crystal	space group	system	theory	remark	result
rhombohedral MgGePBi	R3m, no. 160	+0.8% strain applied along the [1-100] axis	PBE+D3(BJ)	doubtful	density of states N(E) averaged over approximately E<sub>F</sub> ± 0.2 eV 0.374 states/eV per atom
trigonal Si<sub>5</sub>C<sub>3</sub>Ge<sub>2</sub>	P3m1, no. 156	-	SCAN	-	density of states N(E) averaged over approximately E<sub>F</sub> ± 0.2 eV 0.203 states/eV per atom
hcp elemental rhodium	P6<sub>3</sub>/mmc, no. 194	+1.6% strain applied along the [11-20] axis	DFT-PBE	-	density of states N(E) averaged over approximately E<sub>F</sub> ± 0.2 eV 1.765 states/eV per atom; elastic strain energy 3.303 meV atom⁻¹; uniaxial tensile stress (negative in compression) 4.864 GPa
tetragonal yttrium ruthenium phosphide YRu<sub>2</sub>P<sub>2</sub>	I4/mmm, no. 139	-	DFT-PBE	-	density of states N(E) averaged over approximately E<sub>F</sub> ± 0.2 eV 0.385 states/eV per atom; intraband plasma frequency ω<sub>p</sub> (isotropic average) 4.161 eV; free-carrier plasma energy in the ab plane 3.575 eV; intraband plasma energy for polarisation parallel to the c axis 5.137 eV; directionally averaged resistivity–mean free path product 16.30 10⁻¹⁶ Ω m²; ab-plane ρ × λ 20.28 10⁻¹⁶ Ω m²
VCoB2	I-4m2	at 7.5 GPa	DFT (r2SCAN)	-	density of states N(E) averaged over approximately E<sub>F</sub> ± 0.2 eV 0.424 states/eV per atom
monoclinic TiPdPt<sub>2</sub>Si<sub>3</sub>Ge	Pm, no. 6	-2.25% strain applied along the [001] axis	BLYP	-	density of states N(E) averaged over approximately E<sub>F</sub> ± 0.2 eV 0.504 states/eV per atom
cubic intermetallic ZnLi	Pm-3m, no. 221	-	DFT (LDA)	-	density of states N(E) averaged over approximately E<sub>F</sub> ± 0.2 eV 0.312 states/eV per atom; average electron speed at the Fermi level 10.46 10⁵ m/s
tetragonal intermetallic Fe<sub>4</sub>Co<sub>3</sub>Ni	P4/mmm, no. 123	-	SCAN	-	density of states N(E) averaged over approximately E<sub>F</sub> ± 0.2 eV 0.781 states/eV per atom; near-E<sub>F</sub> spin polarization -65.62 %; largest atomic spin magnetic moment 3.047 Bohr magnetons